Computed values

Compound; Space group; System; Theory; Strain energy [meV/atom]; Tension-positive uniaxial stress [GPa]
orthorhombic InSbSe₃; #36; uniaxial [100] strain of +3%; DFT-LDA; 4.759; 1.951